1. Al diffusion along the coincident-site Ru(0001)/TiN(111) heterointerface (N-terminated TiN), 16:13 coincidence cell, rotation angle 13.9°, TiN strained by 0.3% and 0.3%: r²SCAN (remark: this method missed its lab check; an idealized interface) activation energy for migration of the Al–vacancy pair on Ru sites along [2-1-10] 2.36 eV, activation energy for migration of the Al–vacancy pair on Ru sites along [01-10] 2.36 eV